Simulation summary

With GGA-PBEsol, we obtain for a F_O center (site 2 of 2) in monoclinic Li2MnO3 (1 in 18) an energy of substitution of -0.35 eV.

Calculations on a Ge_Si center in rutile-type SiO2 (1 in 8) with LDA (remark: doubtful: it includes the strain energy of another functional's geometry) yield an energy of substitution of 3.31 eV.

Calculations on a Ti_Mn center in MnFeNi6 in Fm-3m, no. 225 (1 in 4) with MACE-MPA-0 (machine-learned potential) yield an energy of substitution of -1.02 eV.

With MACE-MPA-0 (machine-learned potential), we obtain for an O_N center (next to 3 Ge and 1 Si) in Ge3Si3N8 in R-3m, no. 166 (1 in 16) an energy of substitution of -1.71 eV.

Calculations on a Sn_Al center (next to 8 Al, 3 Hf and 1 Nb) in HfNbAl6 in C2/m, no. 12 (1 in 18) with r²SCAN (remark: doubtful: it includes the strain energy of another functional's geometry) yield an energy of substitution of 0.56 eV.

Calculations on Cd substituting for Ga (next to 1 As and 3 P) in InGa2PAs2 in P3m1 (1 in 8) with GGA-PBE yield an energy of substitution of 0.76 eV.

Calculations on an Al_Zn center (12-fold site) in gamma-brass Ag5Zn8 (1 in 16) with PET-MAD-S 1.6 (machine-learned potential) yield an energy of substitution of 0.09 eV.

With GGA-PBEsol, we obtain for Ba substituting for K in perovskite KNiF3 in Pm-3m (1 in 6) an energy of substitution of -2.18 eV.

Calculations on Sn substituting for Ga in InGaAl2Sb4 in Amm2 (1 in 4) with PET-MAD-S 1.6 (machine-learned potential) yield an energy of substitution of 0.51 eV.

With r²SCAN, we obtain for Bi substituting for Te (next to 3 Cd and 1 Mn) in Cd3MnTe4 in Pmm2 (1 in 16) an energy of substitution of 2.04 eV.

With r²SCAN, we obtain for a Ge_Ga center in GaAlSb2 in R3m, no. 160 (1 in 7) (remark: doubtful: it includes the strain energy of another functional's geometry) an energy of substitution of 1.32 eV.

With r²SCAN+D3(BJ)-ATM, we obtain for a Se_As center (site 2 of 5) in In6PAs5 in P3m1, no. 156 (1 in 20) (remark: doubtful) an energy of substitution of -0.04 eV.

With SevenNet-0 (machine-learned potential), we obtain for a Sb_Sn center in Cu2FeSnS4 in Fmm2, no. 42 (1 in 4) an energy of substitution of 0.68 eV.

With LAK, we obtain for a Co_Ir center in Ru5Ir in R32, no. 155 (1 in 4) (remark: doubtful: it includes the strain energy of another functional's geometry) an energy of substitution of 1.28 eV.

Calculations on a P_Se center in WMoSeTe3 in P3m1, no. 156 (1 in 4) with GGA-PBEsol (remark: doubtful: it includes the strain energy of another functional's geometry) yield an energy of substitution of 1.02 eV.

With r²SCAN, we obtain for a Mn_Zn center in ZnSb2O4 in P42/mbc, no. 135 (1 in 4) an energy of substitution of -0.69 eV.

With PET-OMat-S (machine-learned potential), we obtain for an As_Ge center (next to 4 Si) in SiGe in P-3m1, no. 164 (1 in 16) an energy of substitution of 0.20 eV.

Calculations on an I_Te center (next to 3 W) in NbWTe4 in P-6m2, no. 187 (1 in 16) with PET-OMat-S (machine-learned potential) (remark: doubtful: it includes the strain energy of another functional's geometry) yield an energy of substitution of 0.77 eV.

Calculations on a Sn_In center in ScInSi2O7 in C2, no. 5 (1 in 4) with PET-OMat-S+D3(BJ) (machine-learned potential) yield an energy of substitution of 0.93 eV.

Calculations on a Sb_Sn center (next to 4 Sn) in SiSn in R3m, no. 160 (1 in 16) with GGA-PBEsol yield an energy of substitution of 0.24 eV.

Calculations on a Cl_S center in cubic PdS2 (1 in 16) with PET-OMat-S (machine-learned potential) yield an energy of substitution of 0.40 eV.

With r²SCAN+rVV10, we obtain for an Al_Zn center (site 2 of 2) in MgHg3Zn2O6 in P3m1, no. 156 (1 in 6) an energy of substitution of -4.37 eV.

Calculations on a Pb_In center (site 1 of 2) in In2Ga2AlAs5 in Cm, no. 8 (1 in 6) with GGA-PBEsol (remark: doubtful) yield an energy of substitution of 1.27 eV.

With GGA-PBE, we obtain for a Bi_S center in HfSSe in P3m1, no. 156 (under +1.5% of biaxial strain in the (0001) plane, 1 in 9) (remark: doubtful: it includes the strain energy of another functional's geometry) an energy of substitution of 3.47 eV.